DFT results

Task: estimate the PET-OMAD-S (machine-learned potential) result for ordered K0.5Na0.5C (space group Pnma).
Answer: lowest optical phonon at the zone centre (negative if imaginary) 77.50 cm⁻¹

Q: What does SevenNet-l3i5 (machine-learned potential) give for IrPTe (space group P21/c)?
A: The lowest optical phonon at the zone centre (negative if imaginary) is 66.22 cm⁻¹.

Task: estimate the DFT (PBEsol) result for SnCuBa (space group P4/nmm).
Answer: lowest optical phonon at the zone centre (negative if imaginary) 26.05 cm⁻¹

Task: estimate the PET-OMat-S (machine-learned potential) result for Pt3Cu2In (space group Cmmm).
Answer: lowest optical phonon at the zone centre (negative if imaginary) 70.87 cm⁻¹

Task: estimate the PET-OMat-S (machine-learned potential) result for Sn2Au4La3 (space group C2/m).
Answer: lowest optical phonon at the zone centre (negative if imaginary) 15.65 cm⁻¹

Q: What does DFT (PBEsol) give for Ti4CN3 (space group P2/c)?
A: The lowest optical phonon at the zone centre (negative if imaginary) is 184.7 cm⁻¹.

Q: What does DFT (PBEsol) give for CoFe2Mn2 (space group R-3m)?
A: The lowest optical phonon at the zone centre (negative if imaginary) is 106.0 cm⁻¹.

Task: estimate the DFT (PBEsol) result for Tl4InI5 (space group Immm).
Answer: lowest optical phonon at the zone centre (negative if imaginary) 15.22 cm⁻¹

Q: What does DFT (PBEsol) give for Sn6AuPd3 (space group R-3m)?
A: The lowest optical phonon at the zone centre (negative if imaginary) is 39.34 cm⁻¹.

Q: What does PET-OMat-S (machine-learned potential) give for In3Se2S2 (space group C2/m)?
A: The lowest optical phonon at the zone centre (negative if imaginary) is 48.85 cm⁻¹.

Task: estimate the PET-MAD-S 1.6 (machine-learned potential) result for ZnLiNaTe2 (space group P3m1).
Answer: lowest optical phonon at the zone centre (negative if imaginary) 52.96 cm⁻¹

Task: estimate the SevenNet-l3i5 (machine-learned potential) result for Fe6CoPt2Ni (space group P4mm).
Answer: lowest optical phonon at the zone centre (negative if imaginary) 44.49 cm⁻¹

Task: estimate the SevenNet-l3i5 (machine-learned potential) result for RhIrBaB2 (space group I-4m2).
Answer: lowest optical phonon at the zone centre (negative if imaginary) 44.56 cm⁻¹

Q: What does PET-OMat-S (machine-learned potential) give for In4RhSc5 (space group P4/mmm)?
A: The lowest optical phonon at the zone centre (negative if imaginary) is 47.40 cm⁻¹.

Q: What does DFT (PBEsol) give for AlIn4P4Sb (space group I-4m2)?
A: The lowest optical phonon at the zone centre (negative if imaginary) is 34.96 cm⁻¹.

Q: What does DFT (PBEsol) give for CuAg8 (space group R-3)?
A: The lowest optical phonon at the zone centre (negative if imaginary) is 64.83 cm⁻¹.

Task: estimate the DFT (PBEsol) result for Ga2LaSi2 (space group P-3m1).
Answer: lowest optical phonon at the zone centre (negative if imaginary) 82.94 cm⁻¹

Q: What does DFT (PBEsol) give for CuGe2As3 (space group Imm2)?
A: The lowest optical phonon at the zone centre (negative if imaginary) is 63.42 cm⁻¹.

Task: estimate the PET-OMat-S (machine-learned potential) result for Pt5Cr (space group Cmmm).
Answer: lowest optical phonon at the zone centre (negative if imaginary) 89.18 cm⁻¹

Q: What does DFT (PBEsol) give for SnCu2Tl2Se4 (space group Fmm2)?
A: The lowest optical phonon at the zone centre (negative if imaginary) is 23.74 cm⁻¹.

Q: What does PET-OMAD-S (machine-learned potential) give for Y2Pt6Si (space group R-3m)?
A: The lowest optical phonon at the zone centre (negative if imaginary) is 52.63 cm⁻¹.

Task: estimate the DFT (PBEsol) result for NbZnGa (space group P4/nmm).
Answer: lowest optical phonon at the zone centre (negative if imaginary) 88.17 cm⁻¹

Task: estimate the PET-OMat-S (machine-learned potential) result for TiNiZnIn (space group F-43m).
Answer: lowest optical phonon at the zone centre (negative if imaginary) 123.3 cm⁻¹

Q: What does MEAM (force field) give for Co5FeMn6 (space group Immm)?
A: The lowest optical phonon at the zone centre (negative if imaginary) is -27.12 cm⁻¹.

Task: estimate the DFT (PBEsol) result for Pt2CoO6 (space group P-31m).
Answer: lowest optical phonon at the zone centre (negative if imaginary) 155.8 cm⁻¹

Q: What does DFT (PBEsol) give for MoCrCN (space group P-3m1)?
A: The lowest optical phonon at the zone centre (negative if imaginary) is 140.3 cm⁻¹.

Task: estimate the DFT (PBEsol) result for ordered In0.2Ga0.8P (space group R3m).
Answer: lowest optical phonon at the zone centre (negative if imaginary) 45.72 cm⁻¹

Q: What does SevenNet-0 (machine-learned potential) give for TaNb2Mo3 (space group Pmma)?
A: The lowest optical phonon at the zone centre (negative if imaginary) is 66.27 cm⁻¹.

Q: What does PET-OMat-S (machine-learned potential) give for InBi3Te6 (space group Cmc2_1)?
A: The lowest optical phonon at the zone centre (negative if imaginary) is 11.86 cm⁻¹.

Q: What does DFT (PBEsol) give for In2Ag4Au5 (space group Pbam)?
A: The lowest optical phonon at the zone centre (negative if imaginary) is 21.02 cm⁻¹.

Q: What does SevenNet-l3i5 (machine-learned potential) give for Fe6Ga2Al (space group C2/m)?
A: The lowest optical phonon at the zone centre (negative if imaginary) is -28.41 cm⁻¹.

Task: estimate the MACE-MPA-0 (machine-learned potential) result for Co2ZrGe2 (space group I4/mmm).
Answer: lowest optical phonon at the zone centre (negative if imaginary) 85.83 cm⁻¹